Compound & System & Functional & Remark & Result \\
\hline
amorphous In2O3 & In atom (neighbours O at 2.21, 2.23, 2.26, 2.27 and 2.32 Å; H at 1.86 Å; nearest metal In at 3.32 Å; 1.86 Å from the defect) at an O vacancy holding one H (charge +1; as H on metal; the missing O was bonded to 3 In; nearest metals In at 2.3 Å, In at 2.7 Å, In at 2.8 Å, In at 2.8 Å and In at 3.6 Å) & LAK on r2SCAN geometries & such values missed their lab check, which had only other elements; a learned potential made the glass & C_Q(¹¹⁵In) -194 MHz; asymmetry parameter of the nuclear quadrupole interaction 0.69 \\
bare Mo(110) & bis(cyclopentadienyl)dihydridomolybdenum adsorbed on a full inhibitor layer of butanethiol (bound by BuSH → C4H9S* + ½ H2; 5.9 per nm²), 1.54 nm² cell, gas at 10 Pa & transition-state theory on r2SCAN+rVV10 & not checked against measurements; with estimated vibrations & lg θeq for molecular adsorption at 250 °C, with no reactions considered -10.0 \\
gas-phase reaction SnH3(NCO) → SnH3 + NCO & - & a collision-limit estimate on CCSD(T)//PBE0-D3(BJ) & not checked against measurements & log10 of an upper bound on the high-pressure rate constant in s⁻¹ at 200 °C -24.5; log10 of an upper bound on the high-pressure rate constant in s⁻¹ at 300 °C -17.2; log10 of an upper bound on the high-pressure rate constant in s⁻¹ at 400 °C -12.1 \\
an adlayer of atomic H on Ru(0001) & 1.02 nm² cell & RPBE//rev-vdW-DF2 & - & average formation energy per adsorbed species at 1.0 per square nanometre, relative to H2 in the gas phase -0.47 eV; average formation energy per adsorbed species at 3.9 per square nanometre, relative to H2 in the gas phase -0.47 eV; average formation energy per adsorbed species at 7.9 per square nanometre, relative to H2 in the gas phase -0.44 eV; average formation energy per adsorbed species at 9.8 per square nanometre, relative to H2 in the gas phase -0.43 eV; average formation energy per adsorbed species at 11.8 per square nanometre, relative to H2 in the gas phase -0.42 eV; average formation energy per adsorbed species at 13.8 per square nanometre, relative to H2 in the gas phase -0.41 eV \\
m-HfO2 & Si_Hf-Si_Hf complex, charge 0, atom: O with 1 Si at 1.68 Å and 2 Hf at 2.33 to 2.53 Å, 1.7 Å from the defect & PBEsol ΔSCF on r2SCAN geometries & such values missed their lab check & O 1s BE shift referenced to the same crystallographic site in the pristine host 0.25 eV; O 1s core-level shift with respect to the site-averaged pristine bulk value 0.49 eV \\
wurtzite GaN containing 8.33 at.% indium relative to total cations & (0001)-oriented film at -3% biaxial strain, single Ga44In4N48 special quasirandom structure & DFT (LDA) & the same calculation in HSE06 missed its lab check & calculated bandgap energy (counting any defect levels) 1.85 eV \\
gas-phase ion-pair dissociation e⁻ + SbOBr2 → SbOBr⁺ + Br⁻ + e⁻ & - & ωB97M-V//ωB97X-D3(BJ) & not checked against measurements & thermochemical threshold at 0 K 7.68 eV \\
coincidence interface of Mo(110) with β-Si3N4(0001) & 15:2 surface unit cells, twist angle 19.5°, in-plane strain in Si3N4 of 3.6% and 1.5% & DFT-r2SCAN & an idealized interface; the partner is strained, as a thick film wouldn't be; a lower structure may exist & shortest Mo-N distance across the interface 2.11 angstrom; shortest Mo-Si distance across the interface 2.39 angstrom \\